DFT results

optB88-vdW run on Li2AgSbS4 in I-42m finished: formation energy = -0.74 eV per atom
WC run on SrInAlGe2 in P3m1, trigonal finished: density of states N(E) averaged over approximately EF ± 0.2 eV = 0.129 states/eV per atom
DFT-HSE06 run on Lu2Cu2S2TeSe in Cm, monoclinic finished: lowest zone-center optical phonon frequency (negative if imaginary) = 57.48 cm⁻¹
rVV10 run on Ga2SnPbSe2 in Cm, monoclinic, fixed Ga2SnGeSe2 cell (remark: doubtful) finished: average nearest-neighbor distance = 2.594 angstrom, average nearest-neighbor distance at the 4-coordinate Pb site = 2.814 angstrom